{"compound": "Ce1 Cs1 Mn1 Se3", "space_group": "Cmcm", "method": "r2SCAN+rVV10", "magnetization M [μB per atom]": 0.00}
{"compound": "Mn2 Ni1 O12 P3", "space_group": "C2", "method": "r2SCAN+U", "magnetization M [μB per atom]": 0.00}
{"compound": "F3 O2 Pd2", "space_group": "C2/c", "method": "DFT-r2SCAN", "magnetization M [μB per atom]": 0.00}
{"compound": "Mn1 Na1 Se3 V1", "space_group": "P21/m", "method": "DFT-r2SCAN", "magnetization M [μB per atom]": 0.00}
{"compound": "Mn4 P4 V5", "space_group": "I4/m", "method": "DFT-r2SCAN", "magnetization M [μB per atom]": 0.00}
{"compound": "As2 Ba1 Co1 Fe1", "space_group": "I-4m2", "method": "DFT-r2SCAN", "magnetization M [μB per atom]": 0.00}
{"compound": "Co3O3(PO4)", "space_group": "R3m", "method": "r2SCAN+U", "magnetization M [μB per atom]": 0.00}
{"compound": "Ca2Co(BO3)2", "space_group": "C2/m", "method": "r2SCAN+U", "magnetization M [μB per atom]": 0.00}